Formula, Space group, experiment, Method, Result
SnF4 (tin(IV) fluoride), "Ccce, orthorhombic", "SnF4 (I4/mmm): cohesive energy 3.69 eV per atom (heats of formation), formation enthalpy -1188 kJ/mol (298.15 K); SnF4 (tetragonal, I4/mmm): density 4.78 g/cm³ (298 K)", r2SCAN+rVV10, E_hull 54 meV/atom; energy of cohesion 4.02 eV/atom; crystallographic density D_x 5.57 g/cm³; DFT+SOC formation energy -2.614 eV/atom
SrCa2LaPd, P4/mmm, -, r²SCAN, bandwidth of hyperbolic dispersion 0.00 eV; mean imaginary dielectric constant ε₂ due to interband transitions at wavelengths of 800 to 2500 nm 29
Ba3Ag2Bi4, C2/m, -, r2SCAN+rVV10, solar absorptance at zero transmittance 53 %; light transmittance τ_v of a 10 nm layer 29 %; bandwidth of hyperbolic dispersion 0.00 eV; mean imaginary dielectric constant ε₂ due to interband transitions at wavelengths of 800 to 2500 nm 23
ScCuZn3, P21/m, -, r²SCAN, real part of the dielectric function at 633 nm -6.3; imaginary relative permittivity (2nk) at 633 nm 18
Mg5Au2 intermetallic, "C2/c, monoclinic", -, r²SCAN, R(450 nm) 78 %; R(550 nm) 77 %; R(633 nm) 81 %; R(650 nm) 81 %
SrPd2Bi2, C2/m, -, r2SCAN+rVV10, average Bader volume per Sr atom 21.1 Å^3; average Bader volume per Pd atom 23.2 Å^3; average Bader volume per Bi atom 30.3 Å^3
CuInTeO6, P42nm, -, r²SCAN, elastic stiffness C11 227 GPa; elastic stiffness C12 160 GPa; elastic stiffness C13 123 GPa; elastic stiffness C33 378 GPa; elastic stiffness C44 83.0 GPa; elastic stiffness C66 155 GPa
Cs3Sr2NpSe6, C2/m, -, r2SCAN+rVV10, E_hull 37 meV/atom; energy of cohesion 4.05 eV/atom; crystallographic density D_x 5.12 g/cm³; DFT+SOC formation energy -1.774 eV/atom